Simulation summary

Compound & Symmetry & System & Theory & Remark & Density of states N(E) averaged over approximately E$_{F}$ ± 0.4 eV [states/eV per atom] \\
\hline
corundum-type Ti$_{2}$O$_{3}$ & - & neutral native Ti interstitial (Ti$_\text{i}$), 40 atoms/cell & GFN1-xTB (tight binding) & - & 1.502 \\
Pt$_{2}$SSe$_{2}$Te & #6 & Te-site Sb (SbTe), on 1 of 4 sublattice sites & r2SCAN & - & 0.237 \\
GeSe$_{2}$ & #164 & Ge-site Al (AlGe), on 1 of 9 sublattice sites & rev-vdW-DF2 & doubtful & 0.389 \\
C14 ZrAl$_{2}$ & #194 & neutral Al vacancy (VAl) (site 2 of 2), 36 atoms/cell & r2SCAN & - & 0.475 \\
Ba$_{5}$Al$_{5}$Pb & #187 & - & r2SCAN & - & 0.418 \\
SnGe$_{5}$ & #44 & Ge-site As (AsGe) (next to 2 Ge and 2 Sn), +1.6% biaxial strain in the (100) plane (cubic {110}), 4% As substitution & PBEsol & - & 0.133 \\
CSi3 & P3m1 & P substituting for C (site 1 of 2), 1 in 8 & SCAN & - & 0.148 \\
ZrWC & #156 & Zr-site Hf (HfZr), on 1 of 9 sublattice sites & PBEsol & - & 0.565 \\
GaAl$_{2}$As$_{3}$ & #12 & - & PBE & - & 0.416 \\
BaSi6 & Cmcm & - & LDA & - & 0.306 \\
ScNbB$_{2}$ & #31 & neutral B vacancy (VB) (site 2 of 2), 32 atoms/cell & r2SCAN & - & 0.528 \\
NiAs-type ZrTe & - & - & PBE & - & 0.456 \\